Computed values

Formula, Symmetry, Case, Functional, Result, experiment
HfZr3Ta4N4, I4mm, -, r²SCAN, lowest optical phonon at the zone centre (negative if imaginary) 112.9 cm⁻¹, -
HfPdAgGa, F-43m, -, PET-OMat-S (machine-learned potential), lowest optical phonon at the zone centre (negative if imaginary) 98.96 cm⁻¹, -
orthorhombic Cd₂SnO₄, -, "(100) biaxial strain, ε = -2.4%", MACE-MPA-0 (machine-learned potential), lowest optical phonon at the zone centre (negative if imaginary) 72.34 cm⁻¹, -
Ta₂CSb, P6₃/mmc, -, PBEsol, lowest optical phonon at the zone centre (negative if imaginary) 63.09 cm⁻¹, -
AlAs, -, "(111)-plane biaxial strain: +2%, cell clamped out of plane", PBEsol, lowest optical phonon at the zone centre (negative if imaginary) 335.4 cm⁻¹; mean electronic relative permittivity 9.844; long-wavelength refractive index (mean over directions) 3.138; birefringence (extraordinary less ordinary index) -0.029, "unstrained AlAs (F-43m): refractive index = 3.1 (approximate); unstrained AlAs (zincblende, F-43m): electronic permittivity = 8.16"
ordered Cs₁.₅Rb₀.₅Se, P4̄m2, -, PBEsol, lowest optical phonon at the zone centre (negative if imaginary) 38.36 cm⁻¹; mean electronic relative permittivity 3.616; long-wavelength refractive index (mean over directions) 1.902; birefringence (extraordinary less ordinary index) 0.000, -
Sc₂Co, I4/mcm, -, HSE03, lowest optical phonon at the zone centre (negative if imaginary) 122.8 cm⁻¹, -
Na₃PSe₃S, R3m, -, PBEsol, lowest optical phonon at the zone centre (negative if imaginary) 63.95 cm⁻¹, -
Au4Ag, I4/mmm, -, EAM (force field), lowest optical phonon at the zone centre (negative if imaginary) 45.30 cm⁻¹, -
elpasolite Cs₂NaScBr₆, -, -, PBEsol, lowest optical phonon at the zone centre (negative if imaginary) 13.02 cm⁻¹, -
Ge2TeSe4S2, C2, -3% uniaxial strain along [010], r²SCAN+rVV10, lowest optical phonon at the zone centre (negative if imaginary) 63.16 cm⁻¹, -
SrPt₅, P6/mmm, "(101̄0) biaxial strain, ε = -1.2%", PBEsol, lowest optical phonon at the zone centre (negative if imaginary) 66.85 cm⁻¹, -